bare wurtzite ZnO(10-10), ordered monolayer of the thiol C12H23F3S (R-SH → RS* + H*, R = 12,12,12-trifluorododecyl, H* on a surface anion), 3.98 molecules per nm², 2 per cell
functional: rev-vdW-DF2
remark: not checked against measurements
SAM formation energy per molecule vs the unfunctionalized surface and gas-phase precursor (negative if exothermic): -2.78 eV
reaction energy per unit area relative to the uncoated surface and gas-phase molecules (negative = favorable): -11.1 eV/nm²

bare α-Al2O3(1-102) slab, ordered monolayer of the carboxylic acid C11H5F17O2 (R-COOH → RCOO* + H*, R = 1H,1H,2H,2H-perfluorodecyl, H* on a surface anion), grafting density 3.08 molecules/nm², 3 per simulation cell
functional: r²SCAN+rVV10 on rev-vdW-DF2 geometries
remark: not checked against measurements
SAM formation energy per molecule vs the unfunctionalized surface and gas-phase precursor (negative if exothermic): -4.06 eV

clean Al(111) single-crystal surface, ordered monolayer of the carboxylic acid C11H5F17O2 (R-COOH → RCOO* + ½ H2, R = 1H,1H,2H,2H-perfluorodecyl), grafting density 3.63 molecules/nm², 1 per simulation cell
functional: rev-vdW-DF2
remark: not checked against measurements; a thicker slab binds a little more weakly
SAM formation energy per molecule vs the unfunctionalized surface and gas-phase precursor (negative if exothermic): -2.40 eV
reaction energy per unit area relative to the uncoated surface and gas-phase molecules (negative = favorable): -8.7 eV/nm²

bare rutile TiO2(110), ordered monolayer of the carboxylic acid C8H8O2 (R-COOH → RCOO* + H*, R = benzyl, H* on a surface anion), 2.61 molecules per nm², 1 per cell
functional: BEEF-vdW on rev-vdW-DF2 geometries
remark: not checked against measurements; sensitive to the slab's thickness
SAM formation energy per molecule vs the unfunctionalized surface and gas-phase precursor (negative if exothermic): -1.61 eV